DFT results

an O vacancy with added F near the interface of amorphous ZrO2 on amorphous Al2O3, 0.1 Å into the amorphous Al2O3 from interface 1 by HSE06 hybrid DFT (remark: one site in one model; the glass itself may hold the carrier; the defect moves or rebonds away from this site; includes a wider rearrangement of the stack; this method missed its lab check) => (+1/-1) charge transition level above the a-ZrO2 VBM 4.59 eV
V_O with added N near the a-ZrO2/a-SiO2 interface, 0.3 Å deep in a-ZrO2, measured from interface 1 by HSE06 hybrid DFT (remark: one site in one model; a metastable level; this method missed its lab check) => (+1/0) charge transition level above the a-ZrO2 VBM 1.84 eV, (0/-1) charge transition level above the a-ZrO2 VBM 1.69 eV